Simulation summary

[DFT-r2SCAN] amorphous Ga-Zn-O with Ga:Zn = 2:1, O atom (neighbours Ga at 1.85 Å (which has 4 O), Ga at 1.87 Å (4 O), Ga at 1.97 Å (5 O)) (the higher in initial-state shift of 2 such), pristine structure from quench run 3 (remark: not checked against measurements; a learned potential made the glass): initial-state O 1s core-level binding energy shift relative to the O average in the defect-free film = 0.67 eV
[DFT-r2SCAN] interstitial O in amorphous Ga-Zn oxide (Ga:Zn = 5:1), at a site where it rests at charge 0 as a peroxide ion, with O bonded to Ga at 1.98 Å, Zn at 2.02 Å, and O bonded to Ga at 1.89 Å, Zn at 2.06 Å (remark: a learned potential made the glass; not checked against measurements, and a related check on crystals missed; a single hole may be bound too weakly; one site in one model; includes a lasting rearrangement of the glass): effective correlation energy U_eff = -0.44 eV
[PBE0-D3(BJ)//ωB97X-D3(BJ)] the product complex of the gas-phase ligand exchange SiHCl2CH2CH3 + Zn(C2H5)2 → SiHCl(CH2CH3)2 + Zn(C2H5)Cl, singlet (remark: not checked against measurements): relative enthalpy ΔH at 298 K (isolated reactants taken as zero) = -104.8 kJ mol⁻¹
[LDA + Landauer transport] MnP-type NiSi (101) twin boundary with Mn in place of Ni, solute coverage of 1.98 nm⁻² (remark: the same calculation in r2SCAN missed its lab check on pure metals' clean boundaries; a lower structure may exist; the solute hardly binds there; the solute's site lies off the boundary plane; the functionals differ widely on the added resistance; what a magnetic solute adds depends strongly on the functional; may not be converged): spin-up specific resistance = 2.99 fΩ m², specific resistance, ↓ spin channel only = 4.67 fΩ m²
[DFT-PBEsol] Mo(110) with no preadsorbed species, band of the antisymmetric W-Cl stretch of Cl bonded to Mo and W (one mode per cell) at the reacting site after the step WCl5 → WCl4* + Cl*, 1.1 nm² per periodic cell (remark: not checked against measurements; the product may have lower forms): integrated IR absorption intensity per cell, polarised along the surface normal = 0.1 km/mol
[rev-vdW-DF2] hydroxylated wurtzite ZnO(0001), with 5.6 bridging OH per nm², ordered monolayer of the silanetriol C4H12O3Si (O-H* + R-Si(OH)3 → O-Si(OH)2R* + H2O, R = butyl), molecules packed at 3.7 per nm², 2 to a cell (remark: this kind of calculation missed its lab check; the polar slab has an unscreened field; the silanes aren't cross-linked; protons moved, so the layer isn't quite the equation's product; includes a rearrangement of the surface): monolayer thickness (top atom of the uncoated surface to top atom of the molecules, excluding H) = 5.3 angstrom
[r²SCAN with half a core hole] amorphous In-Zn-O with In:Zn = 2:1, O atom (neighbours In at 2.17 Å (which has 6 O), In at 2.20 Å (3 O), In at 2.23 Å (6 O), In at 2.34 Å (6 O); 3.5 Å from the defect) at an O vacancy (charge 0; the missing O was bonded to 3 In; nearest metals In at 1.7 Å, In at 1.8 Å, In at 2.8 Å, In at 3.3 Å and In at 3.7 Å), 1 eV smearing, energy calibration from the experimental ZnO peak position (remark: such values missed their lab check; a learned potential made the glass): E_onset (O K-edge, σ = 0.25 Mb) = 530.52 eV, center of gravity of the O K-edge absorption from 528 to 548 eV = 538.02 eV, O K-edge NEXAFS peak position (1st of 2) = 533.3 eV, E_peak (O K-edge XAS, 2nd of 2 peaks) = 538.4 eV
[DFT-r2SCAN] Bi2 O2 Se1 (I4/mmm, tetragonal), (001) cleavage, anti-ThCr2Si2-type structure, cut between atomic planes 1.81 Å apart, with Se outermost on one side and Bi on the other (remark: may depend on the slab's thickness): rigid separation energy in the large-separation limit = 3.119 J m⁻²